DFT results

Ni₂Lu₂O₇ in Fd3̄m | AM05 | hole mass (harmonic mean over directions) 1.484 m_e
Sr₄PSbICl in P1 | DFT-r2SCAN | hole mass (harmonic mean over directions) 0.588 m_e | energy relative to the P2/m order 6.049 meV/atom
ordered SrCd₀.₅Zn₀.₅OSe in P3m1, in the Sr₂CdZnO₂S₂ lattice | SCAN+rVV10 | hole mass (harmonic mean over directions) 0.477 m_e
TiAl₂BaO₆ in R3̄ | LDA+U (remark: doubtful) | hole mass (harmonic mean over directions) 1.988 m_e